| Formula | Space group | System | Functional | Result |
|---|---|---|---|---|
| SnSi3O8 | No. 5 | neutral missing Si atom (site 1 of 2), 24-site supercell | HSE06@PBE | calculated gap between filled and empty levels 2.160 eV; net spin moment of the cell 4 μB; largest spin moment on one atom 0.559 μB |
| TaAs | I41md | Cd substituting for Ta, 10% Cd | DFT-r2SCAN | calculated gap between filled and empty levels 0.000 eV |